First-principles data

With r2SCAN meta-GGA, we obtain for a substitutional La impurity at the Hf site paired with a substitutional Nb impurity at the Hf site (LaHf–NbHf) in baddeleyite-type hafnium(IV) oxide (charge state 0) a q$_{Bader}$(O) for one atom 3.0 Å from the defect center (lower of 2 distinct values at this distance) of -1.35 e, a q$_{Bader}$(O) for one atom 3.0 Å from the defect center (higher of 2 distinct values at this distance) of -1.26 e, a Bader charge on a single O atom at 3.4 Å from the defect centre of -1.35 e, a Bader charge on a single O atom at 3.8 Å from the defect centre of -1.33 e, a Bader charge on a single O atom at 3.9 Å from the defect centre of -1.34 e and a Bader charge on a single O atom at 4.0 Å from the defect centre of -1.31 e.
Calculations on an O atom (bonded to 2 Ga and 1 Zn; 3.65 Å from the defect) at an O vacancy holding two H (charge 0; as two H on metals; the missing O was bonded to 2 In and 1 Ga; nearest metals Ga at 1.8 Å, In at 2.1 Å, In at 2.5 Å, Ga at 3.0 Å and Zn at 3.0 Å) in amorphous indium gallium zinc oxide with an atomic ratio of In:Ga:Zn = 2:3:1 with HSE06 on r2SCAN geometries (remark: such values missed their lab check; a learned potential made the glass) yield a ¹⁷O C_Q of 3.87 MHz.
Calculations on Ni/Rh(111) (single adatom, 3% biaxial tensile strain) with transition-state theory on RPBE with PBEsol's prefactor (remark: not checked against measurements) yield a per-path rate constant for hopping in the lowest-barrier direction at 25 °C of 2.3e+09 s⁻¹, a per-path rate constant for hopping in the lowest-barrier direction at 100 °C of 1e+10 s⁻¹, a per-path rate constant for hopping in the lowest-barrier direction at 250 °C of 5.4e+10 s⁻¹ and a per-path rate constant for hopping in the lowest-barrier direction at 400 °C of 1.4e+11 s⁻¹.
Calculations on antipolar orthorhombic (Pbca) Hf0.5Zr0.5O2 with Mg on 3.12% of the cation sites and compensating vacancies on 1.56% of the O sites (clamped to the polar phase's (001) plane at +3% biaxial strain, in its own lowest orientation, one quasi-random Zr16Hf15MgO63 cell) with r2SCAN+rVV10 yield a volume per cation site of 34.29 Å^3 and a mean biaxial stress (tension positive) of 10.3 GPa.
With HISS, we obtain for H interstitial near the interface between Al$_{2}$O$_{3}$ and As-terminated GaAs(001) (depth 1.0 Å in GaAs from interface 2, bottom GaAs(001) face (As-terminated) in contact with Al$_{2}$O$_{3}$, As coordination 1 at charge +1 and 1 at charge -1) (remark: one site in one model; the same calculation in HSE06 missed its lab check) a spacing of the (q/q−1) and (q+1/q) charge transition levels, U_eff = ε(q/q−1) − ε(q+1/q), at q = 0 of -0.83 eV.
With r2SCAN meta-GGA, we obtain for N on O's site near the interface of amorphous Al2O3 on β-Ga2O3(-201) (5.9 Å into the β-Ga2O3 from interface 1) (remark: one site in one model; shallow levels aren't counted) a stable charge state at E$_{F}$ = VBM of β-Ga$_{2}$O$_{3}$ of 0.00 e and a favoured charge state q at E$_{F}$ = E$_{CBM}$ of β-Ga$_{2}$O$_{3}$ of -1 e.
Calculations on Fe on Ga's site near the interface of amorphous SiO2 on amorphous InGaZnO4 (2.6 Å into the amorphous InGaZnO4 from interface 1) with HISS (remark: one site in one model; shallow levels aren't counted) yield a thermodynamically stable charge state with E$_{F}$ at the valence band maximum of amorphous InGaZnO$_{4}$ of 2 e and a stable defect charge for the Fermi level at the bottom of the conduction band of amorphous InGaZnO$_{4}$ of 0.00 e.
With LAK on r2SCAN geometries, we obtain for an In atom (with a share of the trapped electrons; neighbours O at 2.11, 2.13 and 2.18 Å; nearest metal Ga at 2.75 Å; 1.49 Å from the defect) at an O vacancy (charge 0; the missing O was bonded to 1 In and 2 Ga; nearest metals In at 1.5 Å, Ga at 1.8 Å, Ga at 2.5 Å, Ga at 3.0 Å and Ga at 3.6 Å) in amorphous In-Ga mixed oxide with a molar In-to-Ga ratio of 1:1 (remark: such values missed their lab check, which had only other elements; a learned potential made the glass) a C_Q(¹¹⁵In) of 153 MHz and an electric-field-gradient (EFG) asymmetry η of 0.76.
Calculations on polar orthorhombic (Pca21) Hf0.5Zr0.5O2 with Sr on 3.12% of the cation sites, compensating vacancies on 1.56% of the O sites and uncompensated vacancies on 1.56% of the O sites (stress-free, one quasi-random Zr16Hf15SrO62 cell, uniform polarization reversal with the polar and spacer layers swapping roles) with DFT (PBEsol) (remark: the same calculation in r2SCAN+rVV10 missed its lab check; real films switch at far lower fields) yield an intrinsic E$_{c}$ from the steepest slope of the path (forward) of 9.7 MV/cm and an E$_{c}$,int from the path's maximum slope, backward direction of 8.3 MV/cm.
Calculations on an O atom (bonded to 4 In at 2.06 to 2.35 Å) (the lower in coupling of 2 such) in amorphous indium gallium zinc oxide with an atomic ratio of In:Ga:Zn = 4:1:1 (defect-free quenched configuration #5) with HSE06 on r2SCAN geometries (remark: such values missed their lab check; a learned potential made the glass) yield a ¹⁷O C_Q of -3.27 MHz.
Calculations on the recoil ejection of F from the surface of initially bare diamond(100), with symmetric dimers (2×1), then modified (added F: 15.8 per nm²) (momentum imparted along the outward normal to the topmost atom, F, held to the surface by 1 F-C bond, 1.01 nm² surface cell at 0 K) with r2SCAN meta-GGA yield a pre-recoil F–C bond distance between the kicked species and the surface of 1.36 angstrom and a pre-kick Bader charge of the kicked F of -0.63 e.
Calculations on Hf on Si's site near the interface of monoclinic HfO2(001) on amorphous SiO2 (layer: amorphous SiO$_{2}$, distance from interface 2: 1.6 Å, bonded atoms: 4 O) with r2SCAN meta-GGA (remark: one site in one model; one charge is only metastable; includes a wider rearrangement of the stack; its depth differs with its charge; the same calculation in HSE06 missed its lab check) yield a (+1/0) charge transition level above the VBM of monoclinic HfO$_{2}$ of -1.02 eV.
Calculations on an O atom (bonded to 3 Ga; 3.30 Å from the defect) at interstitial H (charge -1; as H on metal; nearest metals Ga at 1.6 Å, Zn at 2.4 Å, Ga at 2.8 Å, Zn at 2.9 Å and Ga at 3.0 Å) in amorphous indium gallium zinc oxide with an atomic ratio of In:Ga:Zn = 1:4:1 with HSE06 on r2SCAN geometries (remark: such values missed their lab check; a learned potential made the glass; usually not the lowest form at this charge) yield a ¹⁷O C_Q of 5.48 MHz.
Calculations on an Ag interstitial (Ag$_{i}$) in hafnium diboride (HfB$_{2}$) (space group P6/mmm) with PBEsol on r2SCAN geometries (remark: not checked against measurements; may not be converged with the cell's size; it pushes an atom of B off its site) yield a heat of solution of Ag from bulk silver of 10.62 eV.
Calculations on the reaction SiH2CH3* → SiH(CH3)* + H* (decomposition of an adsorbed fragment; the group's H moves to a surface Ge atom that is two bonds from its site, and its Si atom bonds to a surface Ge atom that is two bonds from its site) at the two atoms of one dimer (Ge-SiH2CH3 and Ge-H) on otherwise uncovered germanium (001) surface with 2×1 periodicity (2.56 nm² surface cell) with transition-state theory on RPBE//r2SCAN+rVV10 (remark: r2SCAN+rVV10 missed its lab check on barriers; may be too high, as neighbouring dimers tilt alike at a saddle) yield a decadic logarithm of the kinetic constant for passing over the barrier, k in s⁻¹, at 300 °C of 2.9, a decadic logarithm of the kinetic constant for passing over the barrier, k in s⁻¹, at 400 °C of 4.2 and a decadic logarithm of the kinetic constant for passing over the barrier, k in s⁻¹, at 500 °C of 5.3.
Calculations on the band of the O-H stretch of hydrogen-bonded OH bonded to Si (one mode per cell) at the reacting site after the step O-H* + HfCp(NMe2)3 → O-Hf(NMe2)3* + CpH on α-cristobalite SiO$_{2}$(101) with a single-silanol density of 4.9 nm⁻² (cell area 1.6 nm²) with r2SCAN+rVV10 (remark: the product may have lower forms) yield a d$_{avg}$ of the bonds involved in the stretching mode of 1.023 angstrom, a Cartesian force constant of the bonded pair projected onto the bond axis of 25.2 eV/Å² and a d(H···N) of 1.68 angstrom.
Calculations on the cleavage of the Si–N bond of the silicon nitride cluster model SiF$_{3}$-NHSiH$_{3}$ by H$_{3}$PO$_{4}$ in aqueous solution (extra explicit waters: 4, etchant: 1 M, mechanism: associative) with PBE0-D3(BJ)/SMD//B3LYP-D4 (remark: this method missed its lab check; in ωB97M-V/SMD it lies below a neighboring minimum, so is no barrier from that side) yield a ΔG(TS4) vs. separated reactants (H transfer, 25 °C) of -30.3 kJ/mol.
Calculations on the reaction Ni(tmeda)Cl2* → Ni(tmeda)Cl* + Cl* on Ni/Si-terminated NiSi(111) precovered with 5.2 Cl per nm² (1.54 nm² cell, tmeda: tetramethylethylenediamine) with optB88-vdW//rev-vdW-DF2 (remark: the same calculation in rev-vdW-DF2 missed its lab check on clean surfaces' barriers; the layer rearranges into a higher form than its reference, and a lower one may exist; the search may have missed a lower arrangement of the layer; any barrier to entering the layer is left out) yield a transition-state level on the energy profile, with the gas-phase reactant as zero of -1.37 eV.
Calculations on the reaction CH3CH2I* → CH3CHI* + H* on Ir(111) precovered with 4.8 I per nm² (1.03 nm² cell) with RPBE//rev-vdW-DF2 yield a transition-state level on the energy profile, with the gas-phase reactant as zero of 1.98 eV and a transition-state energy relative to that on the clean surface, both referenced to the gas phase of 1.15 eV.
Calculations on a substitutional B impurity at the Mg site paired with a substitutional Ga impurity at the Mg site (BMg–GaMg) in magnesium monoxide (MgO) (charge +1, spin 1/2, about Cs symmetry, nucleus: O with 6 Mg at 2.09 to 2.12 Å, 2.99 Å from the atom with the most spin) with HSE06 hybrid DFT (remark: this charge is never the stable one) yield an oxygen-17 hyperfine interaction tensor eigenvalue closest to zero of -7.23 MHz, an intermediate-magnitude principal value of the ¹⁷O hyperfine tensor of -7.23 MHz, a ¹⁷O HFC principal value A$_{ii}$ (greatest in magnitude) of -8.30 MHz and a core-polarization contribution to the ¹⁷O isotropic hyperfine coupling constant of -0.15 MHz.
Calculations on a substitutional F impurity at the O site paired with a substitutional Y impurity at the Hf site (FO–YHf) in hafnium zirconate (HfZrO$_{4}$) (space group Pc) (polar orthorhombic phase, Hf and Zr in alternate (001) planes, charge +1, spin 1/2, on the O site with 2 Hf and 1 Zr at a mean 2.11 Å, about C1 symmetry, nucleus: Zr with 7 O at 2.05 to 2.24 Å, 2.17 Å from the atom with the most spin) with DD-PBE0 on HSE06 geometries (remark: a lower, rearranged state exists; the isotropic part lacks core polarization) yield a ⁹¹Zr anisotropic hyperfine coupling constant b (A∥ = a + 2b) of -0.57 MHz.
Calculations on the band of the antisymmetric B-H stretch of BH2 bonded to Si and Sn (one mode per cell) at the reacting site after the step BH3(g) → BH2* + H* (at the two atoms of one dimer (bare Si and bare Sn)) on bare silicon (001) surface with a 2×1 reconstruction (cell area 2.4 nm²) with rev-vdW-DF2 (remark: not checked against measurements; the product may have lower forms) yield an IR intensity per cell with the field normal to the surface of 0.0 km/mol.
Calculations on the etch step (*N)Si(OH)3 + H2O(g) + H2O(g) → *NH + H2O(g) + Si(OH)4(g) (H2O breaking the last Si-N back bond, with a second H2O as the proton's relay; once the site has reacted with 2 H2O) on amorphous Si$_{3}$N$_{4}$ functionalized with NH$_{2}$ (4.3/nm²) and NH (4.3/nm²) (reacting Si initially has nearest neighbors O at 1.62, 1.64 and 1.64 Å and N at 1.75 Å and loses its bond to the one at 1.75 Å, 1.16 nm² cell) with r2SCAN+rVV10 (remark: not checked against measurements; one patch of a glass that a learned potential made; one site of one small amorphous model; the surface is metastable, as it has a lower form) yield an E$_{coads}$ (both molecules before reaction, negative when bound) of -1.33 eV.
Calculations on a substitutional Ti impurity at the In site (TiIn) in InAlP$_{2}$ (space group P$\bar{4}$m2) (under the most favourable growth conditions for the dopant, Δμ_Ti = -1.89 eV and Δμ_In = 0 eV relative to the elemental phases) with r2SCAN with HSE06 band edges (remark: the defect may not keep this charge in a larger cell; not checked against measurements) yield a formation energy (charge -2, Fermi level at VBM) of 6.42 eV.
Calculations on the reaction (CH3)2NNH2* → N(CH3)2* + NH2* on Ru(0001) precovered with 2.9 PF3 per nm² (1.02 nm² cell) with harmonic transition-state theory on optB88-vdW//rev-vdW-DF2 (remark: the same calculation in rev-vdW-DF2 missed its lab check on clean surfaces' barriers; any barrier to entering the layer is left out; may be too fast, as any rise to the separated fragments isn't counted) yield a common logarithm of the reaction probability per surface collision from the gas phase at 300 °C, layer blocking not included of 0.0.
Calculations on H loss from SiH$_{2}$Cl$_{2}$* to give SiHCl$_{2}$* and H* on the Si-terminated (112) facet of tetragonal-phase WSi$_{2}$ already carrying 18.5 W adatoms per nm² (surface cell area 1.24 nm²) with harmonic transition-state theory on rev-vdW-DF2 (remark: this method missed its lab check on clean surfaces' barriers; the surface itself rearranges; an adsorbed state may be short-lived; it may split as it lands; the layer is metastable; only an estimate, as no saddle converged; may be too fast, as any rise to the separated fragments isn't counted; a reactant or product has no intact minimum; further bonds break past the saddle) yield a base-10 logarithm of the forward reaction rate constant in s⁻¹ at 200 °C of 13.0, a base-10 logarithm of the forward reaction rate constant in s⁻¹ at 300 °C of 13.0 and a base-10 logarithm of the forward reaction rate constant in s⁻¹ at 400 °C of 13.1.
With r2SCAN meta-GGA, we obtain for Al on the Ni site at the CSL interface between Si-terminated NiSi$_{2}$(111) and Ta-terminated TaN(0001) in the WC structure (preferred site, area per solute 0.88 nm², surface cell ratio 7:12, relative rotation 10.9°, residual TaN strain -1% / -1%) (remark: an idealized interface, with no sites tried inside the TaN) a r$_{min}$(Al–Si) measured from the solute of 2.44 angstrom, a r$_{min}$(Al–Ta) measured from the solute of 2.75 angstrom, a Bader charge of the Al solute of 1.80 e and a volume of the Voronoi polyhedron around the Al solute of 15.6 Å^3.
With LDA on r2SCAN+rVV10 geometries, we obtain for a ferroelectric Pca2_1 ZrO$_{2}$(001) film sandwiched between Ti-terminated TiN(111) electrodes under short-circuit conditions (8 cation planes thick, rock-salt TiN strained to fit the film, abrupt single-domain model, polarization counted from cubic fluorite, with 1 O removed for each outermost cation at its top interface, polarized toward the top interface) (remark: the same calculation in HSE06 missed its lab check; a band edge is near the Fermi level in r2SCAN+rVV10, so carriers may spill into the film; electrons in the film probably pin an interface's barrier; the film became distorted at an interface) an electron Schottky barrier height with polarization pointing away from the interface of 0.71 eV, an electron barrier Φ$_{e}$ at the interface with positive bound polarization charge of 0.17 eV, a Φ$_{p}$ (P pointing away from the interface) of 3.11 eV and a Φ$_{p}$ (P pointing toward the interface) of 3.65 eV.
With r2SCAN+rVV10, we obtain for Ir_2/α-Al$_{2}$O$_{3}$(0001) (fluorinated surface, 15.3 bridging F nm⁻²) (adsorbed without reacting with the surface) (remark: this method missed its lab check) a relative energy of the upright or heaped isomer with respect to the flat-lying isomer of -0.16 eV.
With r2SCAN meta-GGA, we obtain for Bi migration by the vacancy mechanism in RuAl (space group Pm-3m) (on Ru's site, paired with a vacancy of Ru) (remark: not checked against measurements; an upper bound; activation energies built on it missed their lab check) an E$_{m}$ (3D) of 2.47 eV and an energy of the highest solute–vacancy exchange transition state above the lowest-energy solute–vacancy pair of 1.93 eV.
Calculations on a substitutional Re impurity at the Ga site (ReGa) in gallium mononitride (GaN) (charge +1, spin 1/2, about Cs symmetry, nucleus: Ga with 4 N at 1.94 to 1.97 Å, 3.34 Å from the atom with the most spin) with PBEsol on HSE06 geometries (remark: the isotropic part lacks core polarization) yield an isotropic hyperfine parameter a(⁶⁹Ga) of -7.31 MHz and a ⁶⁹Ga anisotropic hyperfine parameter b (A∥ = a + 2b) of -0.50 MHz.
With rev-vdW-DF2, we obtain for the reaction CpH* → (Cp)* + H* on Ni-terminated δ-Ni2Si(100) (axes b < a < c) precovered with 15.3 Si per nm² (surface cell area 1.05 nm²) (remark: not checked against measurements; the surface itself rearranges) a ΔE$_{r}$ (each adsorbed species calculated separately) of 0.20 eV.